Simulation summary

crystal, symmetry, system, method, remark, atomic p spin population ρp (PAW sphere) [electrons]
theta-alumina, C2/m, "complex of an interstitial H atom and F incorporated on the O sublattice, charge -1, spin 1/2, on the O site with 3 Al at a mean 1.83 Å, about C1 symmetry, nucleus: O with 3 Al at 1.76 to 1.79 Å, 1.76 Å from the atom with the most spin", HSE06, this charge is never the stable one, 0.046
monoclinic ZrO2, P21/c, "N on O's site next to Y on Zr's site, charge +3, spin 1/2, on the O site with 3 Zr at a mean 2.09 Å, about C1 symmetry, nucleus: O with 1 N at 1.34 Å and 3 Zr at 2.28 to 2.58 Å, 1.34 Å from the atom with the most spin", HSE06, -, 0.135
rutile TiO2, P42/mnm, "Cr on Ti's site, charge 0, spin 1, about C2 symmetry, nucleus: O with 2 Ti at 1.93 to 1.96 Å and 1 Cr at 1.94 Å, 1.94 Å from the atom with the most spin, mean of 2 alike", HSE06, -, -0.004
polar orthorhombic hafnium oxide, Pca2₁, "complex of Zr incorporated on the Hf sublattice and Ti incorporated on the Hf sublattice, charge +1, spin 1/2, about C1 symmetry, nucleus: O with 1 Ti at 1.88 Å, 1 Hf at 2.22 Å and 1 Zr at 2.51 Å, 2.3 Å from the atom with the most spin", HSE06, "a lower, rearranged state exists; the electron may be partly the host's own", 0.290
c-boron nitride, -, "complex of a B monovacancy and C incorporated on the B sublattice, charge 0, spin 1, about Cs symmetry, nucleus: N with 3 B at 1.51 to 1.52 Å, with the most spin", HSE06, -, 0.391
β-Ga2O3, C2/m, "Au on Ga's site, charge +1, spin 1/2, on the Ga site with 6 O at a mean 2.00 Å, about C1 symmetry, nucleus: O with 2 Ga at 1.84 to 1.93 Å and 1 Au at 2.18 Å, 2.18 Å from the atom with the most spin", HSE06, -, 0.248
alpha-quartz silica, P3₂21, "Bi incorporated on the Si sublattice, charge 0, spin 1/2, about C1 symmetry, nucleus: O with 1 Si at 1.62 Å and 1 Bi at 2.07 Å, 3.94 Å from the atom with the most spin", HSE06, -, 0.218
beta-silicon nitride, -, "complex of antisite Si on the N sublattice and Mg incorporated on the Si sublattice, charge 0, spin 1/2, on the N site with 3 Si at a mean 1.73 Å, about Cs symmetry, nucleus: N with 3 Si at 1.72 to 1.74 Å, 3.68 Å from the atom with the most spin, mean of 2 alike", HSE06, -, 0.011
hafnon (hafnium silicate), -, "complex of antisite Si on the Hf sublattice and antisite Si on the Hf sublattice, charge +1, spin 1/2, about C1 symmetry, nucleus: O with 1 Si at 1.63 Å and 2 Hf at 2.12 to 2.28 Å, 2.8 Å from the atom with the most spin", HSE06, -, 0.020
aluminum nitride, -, "complex of Li incorporated on the Al sublattice and Hf incorporated on the Al sublattice, charge +1, spin 1, about Cs symmetry, nucleus: Li with 4 N at 1.93 to 2.14 Å, part of the defect, 2.14 Å from the atom with the most spin", HSE06, -, 0.010
sinoite (disilicon dinitride oxide), -, "complex of P incorporated on the Si sublattice and P incorporated on the Si sublattice, charge -1, spin 1/2, about C1 symmetry, nucleus: O with 2 Si at 1.62 Å, 3.16 Å from the atom with the most spin", HSE06, this charge is never the stable one, 0.015
cubic yttrium oxide, Ia-3, "Zn incorporated on the Y sublattice, charge -2, spin 1/2, on the Y site with 6 O at a mean 2.28 Å, about C1 symmetry, nucleus: O with 4 Y at 2.22 to 2.29 Å, 3.67 Å from the atom with the most spin", HSE06, this charge is never the stable one, 0.016